* InPd2Mg3 (P4/mmm): OFR2 formation energy from the elements -0.51 eV per atom
* InVF3 (Pm-3m), -3% biaxial strain in the (111) plane: HSE06 volume 14.5 Å3/atom
* LiZrPdIn (F-43m): PBEsol hole effective mass (harmonic mean over directions) 0.677 m_e, shear modulus (VRH average) 64.25 GPa, polycrystalline Young's modulus (Hill) 162.9 GPa, stiffness matrix element C11 167.7 GPa, stiffness matrix element C12 91.53 GPa
* BeHgS2 (P-4m2): LDA theoretical band gap 1.12 eV
* BaSO4 (I41/amd): HSE06 theoretical direct band gap 7.351 eV
* Ag3ZnPt4La2 (C222), +1% biaxial strain in the (100) plane: HSE06 volume 20.9 Å3/atom
* Ta2TiBaO8 (C2/m): MS0 (remark: doubtful: it includes the strain energy of another functional's geometry) formation energy from the elements -3.08 eV per atom
* Ge3S3SeTe2 (P31m): r2SCAN+D3(BJ) minimum optical phonon frequency ω_min at the Γ point (imaginary modes negative) 57.24 cm⁻¹
* Rb6OPo2 (P-3m1): r2SCAN minimum optical phonon frequency ω_min at the Γ point (imaginary modes negative) 30.34 cm⁻¹, orientationally averaged electronic relative permittivity εr,∞ 4.054, mean long-wavelength refractive index 2.014
* Hg4SnSe5 (I-4): PBEsol incompressibility 45 GPa
* S (C2221), -0.75% biaxial strain in the (001) plane: HSE06+D3 maximum first-shell S–neighbour separation r_max 2.004 Å, out-of-plane strain ε⊥ for the (001) orientation 0.221 %
* Bi2ScO4F (C2/m), on the lattice of Bi2TlO4F: PBEsol (remark: without LO-TO splitting) highest phonon wavenumber at q = 0 (without LO–TO splitting) 487 cm⁻¹
* MgSr2BaTe4 (P2/m): rSCAN theoretical direct band gap 1.855 eV
* lanthanum trialuminide (LaAl3) (Pm-3m): r2SCAN bulk resistivity at room temperature 19.1 μΩ-cm
* V3Ta2 (Fmmm), at 4 GPa: SevenNet-0 (machine-learned potential) minimum optical phonon frequency ω_min at the Γ point (imaginary modes negative) 47.58 cm⁻¹
* SnCu (P2_1/m): optB88-vdW density of electronic states g(E) within roughly 0.2 eV on either side of the Fermi level 0.341 states/eV per atom, average Fermi velocity 10.82 10⁵ m/s